DFT results

compound  symmetry  case  method  remark  result
anatase TiO2  I41/amd  Fe on Ti's site, charge 0, spin 2, about D2d symmetry, nucleus: Ti with 6 O at 1.89 to 2.01 Å, 3.78 Å from the atom with the most spin, mean of 4 alike  PBEsol on HSE06 geometries  not checked against measurements; the sign means little, as η is near 1  e²qQ/h of ⁴⁷Ti -6.84 MHz
diamond cubic Si  Fd-3m  Ti on Si's site, charge -1, spin 1/2, about D2d symmetry, nucleus: Ti with 4 Si at 2.50 Å, part of the defect and with the most spin  PBEsol on HSE06 geometries  not checked against measurements; sensitive to the k-mesh  e²qQ/h of ⁴⁷Ti 8.19 MHz
monoclinic zirconia  P2_1/c  point defect Ti_{Zr}, charge +2, spin 1, about C1 symmetry, nucleus: Ti with 7 O at 1.89 to 2.17 Å, part of the defect, 2.11 Å from the atom with the most spin  DD-PBE0 on HSE06 geometries  not checked against measurements; a lower, rearranged state exists  e²qQ/h of ⁴⁷Ti -21.7 MHz
monoclinic hafnium oxide  -  nearest-neighbor H_{i}–Ti_{Hf} pair, charge 0, spin 1/2, about C1 symmetry, nucleus: Ti with 7 O at 2.08 to 2.20 Å and 1 H at 2.20 Å, part of the defect and with the most spin  PBEsol on HSE06 geometries  not checked against measurements  e²qQ/h of ⁴⁷Ti 43.0 MHz
beta-silicon nitride  -  point defect Ti_{i}, charge +1, spin 3/2, about S6 symmetry, nucleus: Ti with 6 N at 2.43 Å, part of the defect and with the most spin  HSE06  not checked against measurements  e²qQ/h of ⁴⁷Ti 15.7 MHz; asymmetry parameter of the electric-field-gradient (EFG) tensor 0.00